{"formula": "monoclinic Sc4AsTe4", "sg": "No. 12", "xc": "r²SCAN+rVV10", "permittivity at 633 nm (ε1)": 11, "permittivity at 633 nm (ε2)": 10}
{"formula": "V2Ru5Ir", "sg": "Cm", "xc": "r2SCAN", "permittivity at 633 nm (ε1)": 5.7, "permittivity at 633 nm (ε2)": 48}
{"formula": "YSc2Ni", "sg": "Immm", "xc": "r2SCAN", "permittivity at 633 nm (ε1)": -0.74, "permittivity at 633 nm (ε2)": 13}
{"formula": "tetragonal Co2MgY2", "sg": "No. 127", "xc": "r2SCAN", "permittivity at 633 nm (ε1)": -2.8, "permittivity at 633 nm (ε2)": 21}
{"formula": "tetragonal InCe2Ge2", "sg": "No. 127", "xc": "r2SCAN", "permittivity at 633 nm (ε1)": 5.3, "permittivity at 633 nm (ε2)": 22}
{"formula": "La2Pd6Au", "sg": "P-3m1", "xc": "r2SCAN", "permittivity at 633 nm (ε1)": 0.61, "permittivity at 633 nm (ε2)": 22}
{"formula": "tetragonal Pt5PdP", "sg": "No. 123", "xc": "r2SCAN", "permittivity at 633 nm (ε1)": -7.1, "permittivity at 633 nm (ε2)": 20}
{"formula": "Sr3Ag2Zn9", "sg": "Immm", "xc": "r2SCAN", "permittivity at 633 nm (ε1)": -14, "permittivity at 633 nm (ε2)": 14}
{"formula": "hexagonal osmium diboride", "sg": "No. 194", "xc": "r2SCAN", "permittivity at 633 nm (ε1)": 13, "permittivity at 633 nm (ε2)": 15}
{"formula": "tetragonal AlAg2Ca5", "sg": "No. 140", "xc": "r2SCAN", "permittivity at 633 nm (ε1)": -11, "permittivity at 633 nm (ε2)": 9.3}
{"formula": "trigonal Al2Zn", "sg": "No. 164", "xc": "r2SCAN", "permittivity at 633 nm (ε1)": -46, "permittivity at 633 nm (ε2)": 28}
{"formula": "rhombohedral In2Mg4Ba", "sg": "No. 166", "xc": "r2SCAN", "permittivity at 633 nm (ε1)": -3.0, "permittivity at 633 nm (ε2)": 29}
{"formula": "cubic Fe2Nb", "sg": "No. 227", "xc": "r2SCAN", "permittivity at 633 nm (ε1)": -0.47, "permittivity at 633 nm (ε2)": 32}
{"formula": "Ba2SnSbO6", "sg": "Fm-3m", "xc": "r2SCAN", "permittivity at 633 nm (ε1)": 0.32, "permittivity at 633 nm (ε2)": 0.66}
{"formula": "Y8CAs4S3", "sg": "R-3m", "xc": "r2SCAN", "permittivity at 633 nm (ε1)": 6.0, "permittivity at 633 nm (ε2)": 5.8}
{"formula": "tetragonal GaIn3Zn4Ba2", "sg": "No. 115", "xc": "r2SCAN", "permittivity at 633 nm (ε1)": -4.2, "permittivity at 633 nm (ε2)": 17}
{"formula": "tetragonal CuZrGeAs", "sg": "No. 129", "xc": "r2SCAN", "permittivity at 633 nm (ε1)": 7.1, "permittivity at 633 nm (ε2)": 19}
{"formula": "hexagonal NdLiGe", "sg": "No. 189", "xc": "r2SCAN", "permittivity at 633 nm (ε1)": 12, "permittivity at 633 nm (ε2)": 23}
{"formula": "monoclinic Sr2SbO2Se2", "sg": "No. 12", "xc": "r2SCAN", "permittivity at 633 nm (ε1)": 8.5, "permittivity at 633 nm (ε2)": 2.0}
{"formula": "Ca2ZnSn2", "sg": "C2/m", "xc": "r2SCAN", "permittivity at 633 nm (ε1)": 11, "permittivity at 633 nm (ε2)": 27}
{"formula": "cubic InAgYLa", "sg": "No. 216", "xc": "r2SCAN", "permittivity at 633 nm (ε1)": 1.0, "permittivity at 633 nm (ε2)": 16}
{"formula": "tetragonal RuNiBaAs2", "sg": "No. 119", "xc": "r2SCAN", "permittivity at 633 nm (ε1)": -0.52, "permittivity at 633 nm (ε2)": 11}
{"formula": "tetragonal FeBaSi3", "sg": "No. 107", "xc": "r2SCAN", "permittivity at 633 nm (ε1)": 1.5, "permittivity at 633 nm (ε2)": 15}
{"formula": "Sc6P5Cl", "sg": "C2/m", "xc": "r2SCAN", "permittivity at 633 nm (ε1)": 9.2, "permittivity at 633 nm (ε2)": 7.4}
{"formula": "orthorhombic Ga3AuCa2", "sg": "No. 69", "xc": "r2SCAN", "permittivity at 633 nm (ε1)": -1.9, "permittivity at 633 nm (ε2)": 18}
{"formula": "cubic InFe4Sc", "sg": "No. 216", "xc": "r2SCAN", "permittivity at 633 nm (ε1)": -4.5, "permittivity at 633 nm (ε2)": 18}
{"formula": "IrGa3", "sg": "Imm2", "xc": "r2SCAN", "permittivity at 633 nm (ε1)": 15, "permittivity at 633 nm (ε2)": 23}
{"formula": "tetragonal CdHo2Ge2", "sg": "No. 127", "xc": "r2SCAN", "permittivity at 633 nm (ε1)": 12, "permittivity at 633 nm (ε2)": 18}
{"formula": "tetragonal InCuNi2", "sg": "No. 139", "xc": "r2SCAN", "permittivity at 633 nm (ε1)": -5.4, "permittivity at 633 nm (ε2)": 13}
{"formula": "hexagonal Ti4GaN2S", "sg": "No. 187", "xc": "r2SCAN", "permittivity at 633 nm (ε1)": -0.49, "permittivity at 633 nm (ε2)": 21}
{"formula": "CaAu2Ga6", "sg": "P4/mmm", "xc": "r2SCAN", "permittivity at 633 nm (ε1)": -28, "permittivity at 633 nm (ε2)": 28}
{"formula": "monoclinic InRh2Y4Ge4", "sg": "No. 12", "xc": "r2SCAN", "permittivity at 633 nm (ε1)": 4.9, "permittivity at 633 nm (ε2)": 19}